First-principles data

formula, symmetry, case, method, result
BaPb3 intermetallic, #166, -, PBEsol, average volume per atom 32.5 Å^3/atom
Sr4Au4AsPBi2, #44, "neutral P_Au center (next to 2 As and 1 P), 24-atom cell", PBEsol, calculated energy gap between occupied and unoccupied states 0.000 eV
Mo3WSeTe7, #6, "freestanding sheet, 1 layer", vdW-DF-cx, density of states N(E) averaged over approximately E_F ± 0.2 eV 0.282 states/eV per atom
ordered Cd0.5Mg0.5Te(11-20) slab, #156, 11.4 Å film, r2SCAN, E_surf 0.30 J/m2